DFT results

Mn2Pt (I4_1/amd) | r2SCAN | incompressibility 140 GPa
Na5RuO4 (C2/m) | r2SCAN | incompressibility 60 GPa
PbZnO3 (R-3) | r2SCAN | incompressibility 150 GPa
Na2Sn3S4 (R-3m) | r2SCAN+rVV10 | incompressibility 48 GPa
Rh2MnAl (P4/mmm) | r2SCAN | incompressibility 192 GPa
TeS (P3_121) | r2SCAN+D4 | incompressibility 18 GPa
Tl2SiTeO6 (P-31c) | r2SCAN+rVV10 | incompressibility 43 GPa
Cu2In2O5 (Pna2_1) | r2SCAN | incompressibility 145 GPa
Ba3Sn4Ge2 (Pnma) | r2SCAN | incompressibility 27 GPa
VOsSi (Pnma) | r2SCAN | incompressibility 219 GPa
PO2 (Pmn2_1) | r2SCAN+rVV10 | incompressibility 47 GPa
LuCoC (P4_2/mmc) | r2SCAN | incompressibility 145 GPa
ZrCoRh2 (Cmcm) | r2SCAN | incompressibility 189 GPa
cinnabar-type mercury(II) selenide | r2SCAN+rVV10 | incompressibility 25 GPa [measured: HgSe (zincblende, F-43m): bulk modulus 51.7 GPa]
ZrAsSe (Immm) | r2SCAN+D4 | incompressibility 102 GPa
Mg3Co2Ru (P-3m1) | PBEsol | incompressibility 105 GPa
ReCN (P-3m1) | r2SCAN | incompressibility 385 GPa
WReO6 (Fm-3m), non-spin-polarized | r2SCAN+U | incompressibility 261 GPa
Ir2NbGa (I4/mmm) | r2SCAN | incompressibility 266 GPa
LiBeTiF7 (P2_13) | r2SCAN+U | incompressibility 25 GPa
Hg3Cd4Te6I2 (Cm) | r2SCAN | incompressibility 24 GPa
YMgIr2Zn2 (Imm2) | r2SCAN | incompressibility 142 GPa
ZrMnSi (Pnma) | r2SCAN | incompressibility 128 GPa
LaCo4B (P6/mmm) | r2SCAN | incompressibility 138 GPa
Sc2CHF (P3m1) | r2SCAN+rVV10 | incompressibility 128 GPa
Na4Mn2Sc3RhO10 (Cm) | r2SCAN | incompressibility 122 GPa
La2Mo2O7 (I4_1/a) | r2SCAN+U | incompressibility 183 GPa
silicon(IV) oxide (I-43m) | r2SCAN | incompressibility 20 GPa [measured: SiO2 (amorphous, silica glass): bulk modulus 37 GPa]
HfZrCo4Si2 (P-1) | r2SCAN | incompressibility 175 GPa
Ni9Ge (P4/m) | r2SCAN | incompressibility 212 GPa
SrGa2GeSiO8 (P2_1/c) | r2SCAN | incompressibility 70 GPa
ScRu2Ge2 (I4/mmm) | r2SCAN | incompressibility 156 GPa